SCAN+rVV10 run on Pt7Ag2 (0001) surface [P-31m, trigonal], slab thickness = 13.8 Å finished: WF = 5.89 eV
HISS run on Sc2Co3Ga (10-10) surface [P63/mmc, hexagonal], slab thickness = 4.3 Å finished: WF = 3.32 eV
PBEsol run on LaYNi2Ge4 (110) surface [Amm2, orthorhombic], slab thickness = 7.4 Å finished: WF = 3.87 eV
rMS-RPBEl run on YNiCuZn (11-20) surface [R3m, rhombohedral], slab thickness = 6.2 Å finished: WF = 3.75 eV
vdW-DF2 run on Mo2Rh2Pt5 (100) surface [C2/m, monoclinic], slab thickness = 16.5 Å finished: WF = 5.42 eV
r2SCAN run on Fe4Ge, (110) film, about 9 Å thick finished: WF = 4.24 eV
HSE06 run on Y5Cu4Al (110) surface [P4/mmm, tetragonal], slab thickness = 9.7 Å finished: WF = 3.30 eV
r2SCAN run on Ni2AgSi, (110)-cut slab, approximately 8 Å thick, indexed in the ordered unit cell, with Zn on the outermost Ag sites finished: WF = 4.62 eV